dissociative attachment (e + Cd(OH) → OH⁻ + Cd, gas phase) by ωB97M-V//ωB97X-D3(BJ) (remark: not checked against measurements) => thermochemical threshold energy at 0 K -0.30 eV
vapor-phase ligand metathesis of TaF5 with SiH2Cl2 giving TaClF4 and SiH2ClF by transition-state theory with Eckart tunneling on ωB97M-V//ωB97X-D3(BJ) (remark: not checked against measurements) => log10 of the reaction probability per collision (100 °C, high-pressure limit) -9.5, log10 of the reaction probability per collision (200 °C, high-pressure limit) -8.6, log10 of the reaction probability per collision (300 °C, high-pressure limit) -8.0, log10 of the reaction probability per collision (400 °C, high-pressure limit) -7.6
zinc-blende aluminum phosphide in F-43m, tantalum in an interstitial position by r2SCAN with HSE06 band edges (remark: a lower state may be missing; such peaks were too low in GaN) => emission peak if radiative (hole capture at charge +1) 1.13 eV
amorphous SiO2 bearing 4.1 OH groups per square nanometer, surface O atom (bonded to Si, and to Si of the adsorbate; 0.4 Å below the adsorbate-free surface's top heavy atom) beside the adsorbed product of the step O-SiH(NMe2)2* → O-SiH2(NMe2)* + MeN=CH2 (earlier: SiH(NMe2)3 binds at O-H and loses NMe2 as HNMe2), θ = 0.69 nm⁻² by r2SCAN+rVV10 (remark: one small patch, and a learned potential made the glass; the surface is metastable, as it has a lower form; the product may have lower forms) => bond length O-Si 1.61 Å, bond length O-Si (to the adsorbate) 1.63 Å
gas-phase dissociative ionization e⁻ + TiCpMe → TiMe + Cp⁺ + 2 e⁻ by B2GP-PLYP-D3(BJ)//ωB97X-D3(BJ) (remark: not checked against measurements) => thermochemical threshold energy at 0 K 12.63 eV
intermediate formed during In–O scission of the In2O3 model cluster InF2(H2O)-OIn(OH)2(H2O) by aqueous HF, 3 further explicit waters, etchant at 1 mol/L, a path on which the metal first binds the new group; at this point: with the bond whole and a new group other than water on the metal by B3LYP-D4/C-PCM => In-O distance (bond to the leaving group) 2.164 Å
the reactant complex of the gas-phase addition MoO2Br2 + N2H4 → MoO(NH2NH)(OH)Br2, singlet by PBE0-D3(BJ)//ωB97X-D3(BJ) (remark: not checked against measurements) => enthalpy at 298 K relative to the separated reactants -81.6 kJ/mol
GaP (gallium phosphide) in F-43m, stretched along [100], otherwise unconstrained by RPBE => true tensile stress (at 1% tensile strain) 0.91 GPa, true tensile stress (at 2.5% tensile strain) 2.34 GPa, true tensile stress (at 5% tensile strain) 4.81 GPa, true tensile stress (at 7.5% tensile strain) 7.29 GPa, true tensile stress (at 10% tensile strain) 9.75 GPa, true tensile stress (at 12.5% tensile strain) 12.1 GPa
short-circuited TiN(111)/wz-Al0.67Sc0.33N(0001)/TiN(111) heterostructure with each electrode terminated by its Ti plane, ferroelectric: 16 cation layers, single domain, ordering: zigzag minority-cation chains, electrodes: rock-salt TiN strained to the ferroelectric, interfaces: abrupt by TASK on r2SCAN+rVV10 geometries (remark: not checked against measurements; the electrode is strained by up to 5.6%) => out-of-plane electric field in the film (negative if it opposes the polarization) 3.3 MV/cm
pristine NiAl(110), surface Ni atom (bonded to 6 Al and 3 Ni, and to C of the adsorbate; 0.2 Å below the adsorbate-free surface's top heavy atom) beside intact adsorbed CO2, θ = 1.08 nm⁻² by PBEsol ΔSCF on r2SCAN+rVV10 geometries (remark: its lab check passed, but had no case like this; at best metastable, as a reacted form is lower) => core-level Ni 2p3/2 binding energy (from the Fermi level, calibrated to one measured line) 853.06 eV, core-level Ni 2p3/2 binding-energy shift (relative to the substrate's own line) 0.19 eV
H2O* dissociation to OH* + H* over Si-precovered, Si-terminated CoSi2(111) (16.1 adatoms/nm²), in-plane cell area 1.12 nm² by optB88-vdW//rev-vdW-DF2 (remark: the same calculation in rev-vdW-DF2 missed its lab check on clean surfaces' barriers; it binds differently on the clean surface) => energy of the transition state less that on the clean surface, both relative to the gas 0.03 eV
hydroxylated monoclinic HfO2(-111) surface (2.3 terminal OH/nm², 2.3 bridging OH/nm²), C atom (bonded to 3 H and Si; one of 3 alike) of intact adsorbed SiMe3Cl, θ = 0.76 nm⁻² by r2SCAN on r2SCAN+rVV10 geometries (remark: at best metastable, as a reacted form is lower) => Bader charge of C (ground state) -0.79 e, Bader charge of C (with the core hole, counting its charge) -1.44 e, adsorbate's gain of Bader electrons with the core hole (which overstates the charge transfer) 0.08, range of the initial-state C 1s shifts over the like atoms (highest less lowest) 0.13 eV
NiCl2(10-14) with one added NiCl2 unit, reaction Ni* + Cl* + CH4(g) → Ni(CH3)* + HCl(g) at the added Ni atom (originally bonded to 4 Cl), 1.44 nm² cell by rev-vdW-DF2//r2SCAN+rVV10 (remark: not checked against measurements; another spin state is close in energy) => reaction energy of the ligand's uptake 0.90 eV
chlorine loss from adsorbed SiClOH (SiClOH* → SiOH* + Cl*) on the Mo/Si-terminated (110) slab of tetragonal MoSi2 by harmonic transition-state theory on r2SCAN+rVV10//rev-vdW-DF2 (remark: the same calculation in rev-vdW-DF2 missed its lab check on barriers) => log10 of the forward rate constant in s⁻¹ (200 °C) 13.0, log10 of the forward rate constant in s⁻¹ (300 °C) 13.0, log10 of the forward rate constant in s⁻¹ (400 °C) 12.9, log10 of the backward rate constant in s⁻¹ (300 °C, per site at unit coverages) 10.4
aqueous cleavage of the Ge-Si bond of Ge(OSiH3)2(SiH3)-SiH3 (a cluster model of SiGe under its native oxide) by F⁻, 3 additional explicit water molecules, 1 M etchant, associative mechanism by B3LYP-D4/C-PCM (remark: this method missed its lab check; B3LYP-D4 and ωB97M-V disagree, so the saddle may be misplaced; ωB97M-V's barriers for Ge and SiGe are far above those from measured etch rates) => Gibbs energy rise at 25 °C (between the two points that set ωB97M-V's barrier) 164.3 kJ/mol
HNMe2 adsorbed on amorphous Al2O3 with 7.2 OH per nm², molecular adsorbate, areal density 0.90 nm⁻² by HSE06-D3//r2SCAN+rVV10 (remark: not checked against measurements; one small patch, and a learned potential made the glass; the surface is metastable, as it has a lower form) => adsorption energy (negative if bound) -1.45 eV
single Pt atom on suspended h-BN monolayer with a tetravacancy centred on one N whose 6 edge atoms are substituted by O, where the adatom comes to rest by r2SCAN+rVV10 => Bader charge of Pt 0.00 e, Hirshfeld moment of Pt 0.00 μB, net spin moment 0 μB, shortest Pt-O distance 1.99 Å, shortest Pt-B distance 2.34 Å
amorphous InGaZnO4, In atom (neighbours O at 2.06, 2.07, 2.16, 2.22 and 2.25 Å; nearest metal In at 3.15 Å; 4.41 Å from the defect) at an O vacancy (charge +1; the missing O was bonded to 1 In, 1 Ga and 1 Zn; nearest metals Ga at 1.7 Å, Zn at 2.1 Å, In at 2.2 Å, Zn at 2.8 Å and Zn at 3.0 Å) by r²SCAN (remark: a learned potential made the glass; this form is never the stable one in HSE06) => net s spin on the atom (in its PAW sphere) 0.002 electrons, net p spin on the atom (in its PAW sphere) 0.001 electrons, net d spin on the atom (in its PAW sphere) 0.001 electrons
β-Si3N4(0001) slab terminated by 6.0 NH2 and 6.0 NH per square nanometer of surface, Zr atom (in C7H13N2Zr; bonded to 2 N and 5 C, and to N of the surface) of the adsorbed product of the step N-Zr(C5H5)(NMe2)2* + NH3 → N-Zr(C5H5)(NH2)(NMe2)* + HNMe2 (earlier: ZrCp(NMe2)3 binds at N-H and loses NMe2 as HNMe2), θ = 0.67 nm⁻² by r2SCAN on r2SCAN+rVV10 geometries (remark: the product may have lower forms) => Bader charge of Zr (ground state) 2.33 e, Bader charge of Zr (with the core hole, counting its charge) 2.23 e, adsorbate's gain of Bader electrons with the core hole (which overstates the charge transfer) 0.31
elementary step CH3CH* + * → CH3C* + H* on Co(0001) by harmonic transition-state theory on RPBE//rev-vdW-DF2 => log10 of the forward rate constant in s⁻¹ (200 °C) 12.4, log10 of the forward rate constant in s⁻¹ (300 °C) 12.5, log10 of the forward rate constant in s⁻¹ (400 °C) 12.6, log10 of the backward rate constant in s⁻¹ (300 °C, per site at unit coverages) 7.0
Os (osmium) in P63/mmc, O trapped at a vacancy, vacancies in thermal equilibrium, O2 partial pressure of 1 bar, neglecting compound formation by PBEsol on rescaled r2SCAN geometries (remark: not checked against measurements) => log10 of the solubility in O atoms per host atom (100 °C) -37.4, log10 of the solubility in O atoms per host atom (400 °C) -22.8, log10 of the solubility in O atoms per host atom (800 °C) -15.9
gas-phase reaction ZrCp(NMe2)3 + H2O → ZrCp(NMe2)2(OH) + HNMe2 by PBE0-D3(BJ) (remark: not checked against measurements; the reactants first form a complex; the barrier from the reactants' complex may be much higher) => activation enthalpy at 298 K (one step, from separated reactants) -9.7 kJ/mol, activation entropy at 298 K and 1 bar (one step, from separated reactants) -176 J/(mol K)
Ru (ruthenium) in Fm-3m, Hf on Ru's site at the intrinsic stacking fault on (111), vs. its position in the bulk host by r2SCAN (VASP) (remark: not checked against measurements) => site energy (1.1 Å from the fault's middle, in hexagonal stacking) 0.456 eV, site energy (3.2 Å from the fault's middle, in cubic stacking) 0.091 eV, site energy (5.4 Å from the fault's middle, in cubic stacking) -0.086 eV, site energy (9.8 Å from the fault's middle, in cubic stacking) -0.012 eV
(100) facet of δ-ZnCl2, reaction Zn* + 2 Cl* + H(Me2amd)(g) → Zn vacancy + ZnCl(Me2amd)(g) + HCl(g) (Me2amd = N,N'-dimethylacetamidinate) at a top Zn atom (originally bonded to 4 Cl), surface area of 1.82 nm² per cell by HSE06-D3(BJ)//r2SCAN+rVV10 (remark: r2SCAN+rVV10 missed its lab check on which materials etch) => overall reaction energy per atom removed 3.13 eV